DFT results

At the DFT-r2SCAN level, an O atom (bonded to 2 Ga and 1 Zn; 3.55 Å from the defect) at interstitial H (charge +1; as a hydroxyl; nearest metals Ga at 2.3 Å, Zn at 2.3 Å, Ga at 2.4 Å, Ga at 2.5 Å and In at 2.8 Å) in amorphous oxide with a metal composition of In:Ga:Zn = 1:4:1 (remark: such values missed their lab check; a learned potential made the glass; the sign means little, as η is near 1) shows a C_Q(¹⁷O) of 5.76 MHz and an asymmetry parameter η of the electric field gradient tensor of 0.94.

According to LAK on r2SCAN geometries, an O atom (bonded to 2 In and 1 Ga; 3.75 Å from the defect) at interstitial H (charge -1; as a hydroxyl; nearest metals Zn at 2.6 Å, Ga at 2.7 Å, In at 2.7 Å, In at 2.7 Å and Zn at 3.1 Å) in amorphous oxide with a metal composition of In:Ga:Zn = 2:1:1 (remark: such values missed their lab check; a learned potential made the glass; it may ionize in a larger cell; metals trap two of the electrons, and in HSE06 such forms are almost never as stable as charge +1) has a C_Q(¹⁷O) of 4.51 MHz.

At the DFT-r2SCAN level, an O atom (bonded to 3 In and 1 Zn; 3.00 Å from the defect) at an O vacancy holding one H (charge -1; as H on metal; the missing O was bonded to 3 In and 1 Zn; nearest metals In at 1.9 Å, In at 2.1 Å, In at 2.6 Å, Zn at 2.7 Å and In at 2.9 Å) in amorphous In-Zn oxide (In:Zn = 2:1) (remark: such values missed their lab check; a learned potential made the glass; it may ionize in a larger cell; metals trap two of the electrons, and in HSE06 such forms are almost never as stable as charge +1) shows a C_Q(¹⁷O) of 1.26 MHz and an asymmetry parameter η of the electric field gradient tensor of 0.63.

According to LAK on r2SCAN geometries, an O atom (bonded to 2 In and 1 Ga; 3.08 Å from the defect) at an O vacancy holding one H (charge +1; as H on metal; the missing O was bonded to 1 In, 1 Ga and 1 Zn; nearest metals Ga at 1.7 Å, In at 2.0 Å, Zn at 3.2 Å, Ga at 3.2 Å and In at 3.7 Å) in amorphous In-Ga-Zn oxide (In:Ga:Zn = 3:2:1) (remark: such values missed their lab check; a learned potential made the glass; includes a lasting rearrangement of the glass) has a C_Q(¹⁷O) of 3.32 MHz.